Q: What does DFT-PBEsol give for Au substituting for Ag (site 3 of 3) in AgAl (P3m1) (8.33% Au)?
A: The density of states within about 0.4 eV of the Fermi level is 0.287 states/eV per atom.